Crystal  Case  Method  Remark  Longitudinal surface stress along the 6.76 Å edge of the surface cell (negative if compressive) [N/m]  Surface stress in the in-plane direction orthogonal to the 6.76 Å edge of the surface cell (positive values tensile) [N/m]  Magnitude of the surface stress f<sub>xy</sub> (x along the 6.76 Å cell edge) [N/m]
unsupported (-111) nanosheet comprising 5 cationic layers of m-ZrO<sub>2</sub> (P21/c)  44 Å² surface cell, 2 H<sub>2</sub>O added to each of the top and bottom faces  r2SCAN+rVV10  not checked against measurements  1.73  2.13  0.62